Calculated properties

CoNi2ZnAl2 (P4/mmm) / DFT (r2SCAN) / bulk modulus B 179 GPa